Calculated properties

Compound & Space group & Case & Method & Remark & Result \\
\hline
aluminium nitride & - & N on the Al site, charge +1, spin 1/2, about Cs symmetry, nucleus: N with 3 Al at 1.81 to 1.82 Å, 2.53 Å from the atom with the most spin & PBEsol on HSE06 geometries & - & a$_{iso}$(¹⁴N) 12.3 MHz; nitrogen-14 anisotropic hyperfine parameter (A∥ − a)/2 5.67 MHz; ¹⁴N NQCC -0.37 MHz; spin density integrated over the atom's Voronoi cell 0.123 electrons \\
amorphous Ga-Zn oxide (Ga:Zn = 5:1) & - & Ga atom (neighbours O at 1.88, 1.91, 1.96 and 2.04 Å; H at 1.71 Å; nearest metal Ga at 2.89 Å; 1.71 Å from the defect) at an O vacancy holding one H (charge 0; as H on metal; the missing O was bonded to 3 Ga; nearest metals Ga at 1.7 Å, Ga at 1.9 Å, Ga at 2.1 Å, Ga at 3.4 Å and Ga at 3.5 Å) & HSE06 on r²SCAN geometries & a learned potential made the glass; it may ionize in a larger cell; this form is never the stable one in HSE06 & s-projected atomic spin population (PAW sphere) 0.039 electrons; α minus β p-electron population in the atom's PAW sphere 0.049 electrons; spin-up minus spin-down d occupation in the atom's PAW sphere 0.011 electrons \\
amorphous form of InGaZnO$_4$ & - & Ga atom (neighbours O at 1.79, 1.89 and 1.96 Å; H at 1.61 Å; nearest metal Zn at 2.68 Å; 1.61 Å from the defect) at interstitial H (charge -1; as H on metal; nearest metals Ga at 1.6 Å, Zn at 1.7 Å, In at 2.9 Å, Zn at 3.0 Å and Zn at 3.5 Å) & LAK ΔSCF on r²SCAN geometries & not checked against measurements; a learned potential made the glass; usually not the lowest form at this charge; includes a lasting rearrangement of the glass; without the cell's charged background, about 0.2 eV higher per unit of positive charge & Ga 2p core-level shift (CLS) from the mean Ga binding energy in the pristine film 0.48 eV \\
slab model of the orthorhombic Pca21 ZrO$_2$ (111) surface (free-standing, 5 cation layers) & - & bulk P along [001], NH-substituted surfaces (4 O replaced per 46 Å² on each) & r²SCAN+rVV10 & not checked against measurements & average net cation charge from Bader analysis in cation layer 1, counted from the face with positive bound charge 2.55 e; average net cation charge from Bader analysis in cation layer 2, counted from the face with positive bound charge 2.68 e; average net cation charge from Bader analysis in cation layer 3, counted from the face with positive bound charge 2.68 e; average net cation charge from Bader analysis in cation layer 4, counted from the face with positive bound charge 2.64 e; average net cation charge from Bader analysis in cation layer 5, counted from the face with positive bound charge 2.57 e \\
gas-phase reaction [Ga(OEt)]2 → 2 Ga(OEt) & - & - & a collision-limit estimate on CCSD(T)//PBE0-D3(BJ) & not checked against measurements & log₁₀ of the upper-bound high-pressure-limit rate coefficient in s⁻¹ at 200 °C 5.0; log₁₀ of the upper-bound high-pressure-limit rate coefficient in s⁻¹ at 300 °C 7.4; log₁₀ of the upper-bound high-pressure-limit rate coefficient in s⁻¹ at 400 °C 9.1 \\
amorphous 10:1:1 indium-gallium-zinc oxide & - & Ga atom (bonded to 4 O; 2.85 Å from the defect) at interstitial H (charge -1; as a hydroxyl; nearest metals In at 2.5 Å, In at 2.8 Å, In at 2.8 Å, Ga at 2.8 Å and Zn at 2.9 Å) & LAK on r²SCAN geometries & such values missed their lab check; a learned potential made the glass; it may ionize in a larger cell; metals trap two of the electrons, and in HSE06 such forms are almost never as stable as charge +1; includes a lasting rearrangement of the glass; the sign means little, as η is near 1 & ⁷¹Ga quadrupole coupling constant (C_Q) -21.7 MHz \\
second transition state in the aqueous cleavage of the Si-Si bond of SiH2(OH)-SiF3 (a cluster model of silicon) by HF & - & 3 further explicit waters, etchant at 1 mol/L, associative path; at this point: Si-Si breaks & ωB97M-V/SMD//B3LYP-D4 & - & WBI of the Si–Si bond to the leaving group 0.28; IAO atomic charge at the Si centre 1.35 e; leaving Si atom charge (IAO) 1.10 e \\
reaction SiH$_2$BrI(g) + e⁻ → SiH$_2$I⁺(g) + Br(g) + 2e⁻ & - & - & B2GP-PLYP-D3(BJ)//ωB97X-D3(BJ) & not checked against measurements & thermochemical threshold E$_{th}$(0 K) 11.38 eV \\
CH$_3$CH$_2$CH(ads) → CH$_3$CH$_2$C(ads) + H(ads) on the Mo(321) surface & - & - & rev-vdW-DF2 & not checked against measurements & energy of reaction with all species adsorbed separately -0.79 eV \\
elemental ruthenium & P6$_3$/mmc & free-standing 1.22 nm diameter [0001] nanowire, 37-atom repeat unit, axial transport at 300 K & PBEsol on rescaled r²SCAN geometries & not checked against measurements; functionals differ widely on its moments; the k-mesh may miscount a channel; another spin state competes & ballistic conductance at -0.2 eV relative to the Fermi level 14.6 G₀; ballistic conductance at -0.1 eV relative to the Fermi level 12.8 G₀; ballistic conductance at +0.1 eV relative to the Fermi level 12.6 G₀; ballistic conductance at +0.2 eV relative to the Fermi level 15.1 G₀ \\
YNi$_4$B & P6/mmm & - & r²SCAN+SOC & not checked against measurements & squared Drude plasma frequency (ħω_p)² along a 7.85 eV²; ħ²ω_p² (Drude, E ∥ c) 23.6 eV² \\
Ag_2 cluster on α-cristobalite SiO$_2$(101) with 4.9 single silanols per nm² & - & best structure from the search, no reaction with the substrate & GGA-PBEsol & the same calculation in r2SCAN+rVV10 missed its lab check; the flat form isn't level & cluster binding energy per atom vs. separated adatoms on the surface (positive = bound) 1.13 eV; binding energy of one atom to the rest of the adsorbed cluster, relative to an isolated adatom (positive if bound) 2.26 eV; excess energy per atom relative to the bulk metal 1.73 eV; energy released per atom on forming the adsorbed cluster from free gas-phase atoms (positive if exothermic) 1.36 eV \\